{"formula": "AlGa2In2P5(010) surface", "sg": "Cm", "case": "slab thickness = 7.9 Å", "xc": "DFT-r2SCAN", "valence band maximum below the vacuum level [eV]": 5.6}
{"formula": "Ta2LiKO6", "sg": "R3", "xc": "r²SCAN+rVV10", "calculated energy gap [eV]": 3.4}
{"formula": "ZnCdSeTe", "sg": "R3m", "xc": "PBE+D3", "mean atomic volume [Å³/atom]": 29}
{"formula": "galena (PbS)", "sg": "Fm-3m", "xc": "rSCAN", "speed of sound (longitudinal, polycrystalline) [km/s]": 3.726, "S-wave velocity of the polycrystalline material [km/s]": 2.098, "Debye temperature from elastic constants [K]": 233.2, "expt.": "longitudinal speed of sound = 3.77 km/s (galena, mean value for mineral), transverse speed of sound = 1910 m/s (NaCl type), Debye temperature = 227 K (200 K, calorimetric)"}